{"formula": "HfZrC2O8", "sg": "I-4m2", "case": "at 1.5 GPa", "xc": "HSE06@PBE", "theoretical VBM–CBM gap [eV]": 6.52}
{"formula": "CuAgNiGa", "sg": "F-43m", "xc": "PBE", "density of states N(E) averaged over approximately E_F ± 0.2 eV [states/eV per atom]": 0.442, "average band velocity magnitude at E_F [10⁵ m/s]": 7.759}